Calculations on Bi<sub>8</sub>Se<sub>3</sub> [R-3m] with r2SCAN+rVV10 yield a second-order elastic constant C<sub>11</sub> of 82.9 GPa, a second-order elastic constant C<sub>12</sub> of 27.9 GPa, a second-order elastic constant C<sub>13</sub> of 26.4 GPa, a second-order elastic constant C<sub>33</sub> of 36.2 GPa, a second-order elastic constant C<sub>44</sub> of 22.8 GPa and a second-order elastic constant C<sub>14</sub> of -12.5 GPa.
With r2SCAN, we obtain for Cl$_{6}$GeLi$_{2}$Mg [R3, rhombohedral] a closest Mg–Cl contact distance of 2.49 Å, a closest Li–Cl contact distance of 2.50 Å and a closest Ge–Cl contact distance of 2.62 Å.
Calculations on NaPuCl5 [C2/c] with r2SCAN+U yield a formation energy relative to the convex hull of 15 meV atom⁻¹ and a ρ of 3.72 g/cm3.
With r2SCAN+U, we obtain for Nd<sub>2</sub>NiO<sub>4</sub> [I4/mmm] an electron effective mass m* of 0.48 m_0.
Calculations on ErPN2 [P21/m] with r2SCAN yield a hole effective mass along [010] of 0.21 m_0, a hole effective mass m<sub>h</sub>* at 6° from [100] of 0.62 m_0 and a hole effective mass at 6° from the normal to the ab plane of 12 m_0.
Calculations on La6PdAu2N [P21/c] with r2SCAN yield a V<sub>zz</sub> at the N nucleus of 1.15 ×10²¹ V/m², an EFG asymmetry parameter η at the N site of 0.17, a size of the N NMR quadrupolar coupling C<sub>Q</sub> of 0.571 MHz and a max. NQR freq. (N) of 0.452 MHz.
Calculations on LaRhGa<sub>2</sub> [Cmcm] with r2SCAN yield a second-order elastic constant C<sub>11</sub> of 157 GPa, a second-order elastic constant C<sub>12</sub> of 69.9 GPa, a second-order elastic constant C<sub>13</sub> of 106 GPa, a second-order elastic constant C<sub>22</sub> of 86.5 GPa, a second-order elastic constant C<sub>23</sub> of 62.5 GPa and a second-order elastic constant C<sub>33</sub> of 94.1 GPa.
Calculations on Fr<sub>3</sub>PoF<sub>8</sub> [I-42m] with r2SCAN yield a number of electrons in occupied 6p states per Po atom of 1.2, a Po 6p-band center vs. E<sub>F</sub> (occupied states) of -5.00 eV, a number of electrons in occupied 2p states per F atom of 5.7 and a F 2p-band center vs. E<sub>F</sub> (occupied states) of -2.54 eV.